r²SCAN run on CuSnSb (F-43m), (110) surface, 6.9 Å film finished: mean nearest-neighbor separation = 2.687 Å, slab thickness between the outermost nuclei = 4.917 Å, shortest interatomic distance = 2.584 Å
MACE-MPA-0 (machine-learned potential) run on Sc6Au5Ga (Cmmm) finished: bulk elastic modulus = 83 GPa
WC run on VNb₃TaN₅ (Amm2), neutral tantalum vacancy defect (Va_Ta), 50-atom cell, chemical potentials of the pure elements (remark: doubtful: it includes the strain energy of another functional's geometry) finished: energy of formation = 3.8 eV
PBEsol run on Mn2AlSi (P4/mmm), neutral Mn vacancy, 32-atom cell finished: DOS within ~0.4 eV of EF = 0.870 states/eV per atom, near-EF spin polarization = -52.77 %, cell spin magnetic moment = 19 μ_B, highest spin moment of any atom = 1.948 μ_B
r²SCAN+SOC run on AgAu₄Pt (Cmmm), neutral gold-on-silver antisite (AuAg), 36-atom supercell finished: DOS within ~0.4 eV of EF = 0.309 states/eV per atom
r²SCAN+SOC run on Pt (Fm-3m), (311) surface, 7.1 Å film finished: DOS within ~0.2 eV of EF = 1.460 states/eV per atom
mBEEF run on WIrO₅ (Amm2), neutral oxygen vacancy defect (VO) (next to 1 Ir and 1 W), 28-atom cell, chemical potentials of the pure elements (remark: doubtful: it includes the strain energy of another functional's geometry) finished: energy of formation = 3.7 eV
r²SCAN run on ZrSc₄N₄ (I4/m) finished: cell length a = 7.193 Å, unit cell dimension c = 4.500 Å, density = 4.666 g/cm³, mean nearest-neighbor separation = 2.167 Å, shortest interatomic distance = 2.157 Å
PBEsol run on ZnW₂Ti₃, (110)-oriented slab, ca. 9 Å thick, outermost titanium exchanged for hafnium finished: DOS within ~0.2 eV of EF = 1.035 states/eV per atom
HSE06 run on Nb2WGe2 (P4/mbm) finished: average volume per atom = 16 Å³ per atom
PBEsol run on TiZr₂HfN₄ (I4̄m2), neutral nitrogen vacancy defect (VN) (next to 2 Hf, 1 Ti and 3 Zr), 32-atom cell, chemical potentials of the pure elements finished: energy of formation = 3.5 eV
PET-OMat-S (machine-learned potential) run on Sn₃Y₅ (P6₃/mcm), strontium substitutional on yttrium (SrY) (15-fold site), 1 out of 20 finished: substitution energy E_sub = 0.7 eV
EAM (force field) run on NiTiMg (P4/nmm) finished: c44 = 46.89 GPa, VRH Poisson's ratio = 0.347, longitudinal wave velocity of the polycrystalline aggregate = 4.942 km/s, transverse sound velocity vt of the polycrystalline aggregate = 2.391 km/s, Debye temperature from elastic constants = 308.3 K
HSE06 run on Zn₂BaSb₂ (I4/mmm), tellurium substitutional on antimony (TeSb), 1 out of 10 (remark: doubtful: it includes the strain energy of another functional's geometry) finished: substitution energy E_sub = -0.3 eV
PET-OMAD-S (machine-learned potential) run on Mo₅V₃ (Im3̄m), neutral molybdenum vacancy defect (Va_Mo) (next to 8 Mo), supercell of 32 atoms, under molybdenum-rich conditions (remark: doubtful: the cell, or its vacuum, may be too small for this result) finished: energy of formation = 3.6 eV
LDA run on (112̄0) AgBaSi surface (P6₃/mmc), film thickness 6.6 Å finished: DOS within ~0.2 eV of EF = 0.761 states/eV per atom
r²SCAN run on (100) Bi₂AuCa surface (P4/nmm), film thickness 11.7 Å finished: electron work function = 3.9 eV
PBEsol run on wurtzite-stannite MnCu₂GeS₄, neutral germanium vacancy defect (VGe), 32-atom cell, chemical potentials of the pure elements finished: energy of formation = 2.2 eV
LDA run on (010) GaInSb₂ surface (Pmc2₁), film thickness 7.7 Å finished: theoretical band gap = 0.4 eV [experiment: bulk Ga0.5In0.5Sb (alloy, F-43m): band gap = 0.43 eV]
r²SCAN+D3(BJ) run on Al₂InSc₄N₇ (R3̄m), zinc substitutional on aluminum (ZnAl), 25% Zn doping (remark: doubtful: the moment doesn't fit the electron count, so bands are partly filled on this k-mesh) finished: cell spin magnetic moment = 0.531 μ_B, highest spin moment of any atom = 0.290 μ_B
r²SCAN run on Nb₂Ti₃CN₄ (C2/m) finished: E_f = -1.5 eV/atom
r²SCAN run on Ga₂Sr₄SiGeN₂ (Pm) finished: average volume per atom = 23 Å³ per atom
PBEsol+D3(BJ) run on BiTe₂ (C2/m) (remark: doubtful: the gap is so narrow that the bands may be inverted) finished: electron band mass = 0.09 m₀
r²SCAN+SOC run on (112̄0) TaHf₂C₂N surface (P3m1), film thickness 9.6 Å finished: electron work function = 3.4 eV